{"compound": "α-germanium", "system": "As in an interstitial position, charge -1", "method": "r2SCAN meta-GGA", "remark": "rough, as an atom is too loosely held to be harmonic", "As–Ge stretching force constant for the 2 nearest Ge neighbors [eV/Å²]": 8.4, "spring constant for stretching between arsenic and the 3rd closest germanium atom [eV/Å²]": 8.0, "As–Ge stretching force constant for the 4th nearest Ge atom [eV/Å²]": 1.1, "As–Ge stretching force constant for the 5th nearest Ge atom [eV/Å²]": 1.2, "As–Ge stretching force constant for the 6th nearest Ge atom [eV/Å²]": 1.5}